We ran rev-vdW-DF2//r2SCAN+rVV10 on the reaction SiMe3(NHSiMe3) → hmds* + H* (by N-H scission; SiMe3(NHSiMe3) = hexamethyldisilazane) on clean (0001) facet of Ru (1.01 nm² cell) (remark: r2SCAN+rVV10 missed its lab check on barriers) and found that its E_TS − E_IS, with the adsorbed state as initial state (IS) is 1.07 eV and its transition-state energy relative to the separated reactants is 0.31 eV.
When substitutional Mn on Co sites at the Σ11 (113)[1-10] STGB in fluorite CoSi2 (2.13 solute atoms per nm²) is calculated with r2SCAN + Landauer transport (remark: this method missed its lab check on pure metals' clean boundaries; the functionals differ widely on the added resistance; what a magnetic solute adds depends strongly on the functional; the functionals differ on the solute's moment; may not be converged), the solute-induced increase in specific grain boundary resistance is -0.1 fΩ m², the resistance–area product (RA) is 1.88 fΩ m², the mean reflection coefficient for electrons is 60.2 % and the Landauer conductance per unit area is 0.3194 ×10¹⁵ S/m².
When an isolated pair of neutral Ti and Pb atoms (lowest electronic state found, spin-unrestricted) is calculated with scalar-relativistic Hartree-Fock (remark: unlike r2SCAN's), the number of spin-up minus spin-down electrons with the atoms 1.2 Å apart is 4, the number of spin-up minus spin-down electrons with the atoms 1.3 Å apart is 4 and the number of spin-up minus spin-down electrons with the atoms 1.4 Å apart is 4.
We ran r²SCAN on planar-constrained hexagonal h-AlN with 8.33% of the cations replaced by Sc (clamped to the wurtzite phase's (0001) plane at -2% biaxial strain, one quasi-random Al44Sc4N48 cell) (remark: not checked against measurements) and found that its a-axis lattice constant is 3.082 angstrom and its unit-cell edge c is 4.553 angstrom.
When a Ga atom (bonded to 4 O at 1.83 to 1.86 Å) in a-InGaZnO4 at a low density of 5.24 g/cm³ (defect-free, quenched sample 3) is calculated with r2SCAN with semicore states (remark: such values missed their lab check; a learned potential made the glass), the ⁷¹Ga quadrupolar coupling constant C_Q is 10.9 MHz.
When the O-transfer step from adsorbed CHCCHO to the Cu(111) surface, CHCCHO* → CHCCH* + O* is calculated with harmonic transition-state theory on rev-vdW-DF2 (remark: this method missed its lab check on barriers), the log10 k_f(200 °C) in s⁻¹ is -4.6, the log10 k_f(300 °C) in s⁻¹ is -1.4, the log10 k_f(400 °C) in s⁻¹ is 0.8, the log10 of the reverse rate constant in s⁻¹ at 300 °C, per site at unit coverages is 5.1 and the log10 γ at 300 °C, γ = reaction probability per gas-surface collision is -4.5.
When MoCl5 adsorbed on a full inhibitor layer of (dimethylamino)trimethylsilane (bound by SiMe3(NMe2) → SiC3H9* + C2H6N*; 0.8 per nm²) on clean a-HfO2 surface (1.19 nm² cell, gas at 10 Pa) is calculated with transition-state theory on rev-vdW-DF2//r2SCAN+rVV10 (remark: not checked against measurements; one patch of a glass that a learned potential made; with estimated vibrations), the log10 of the equilibrium fractional coverage by the intact molecule at 400 °C, ignoring reactions is 0.0.
We ran r²SCAN on a B dopant on a Ge site (B_Ge) in zinc blende Ge0.5Si0.5 (ordered model, charge -1) and found that its isotropic on-site force constant of B is 12.4 eV/Å².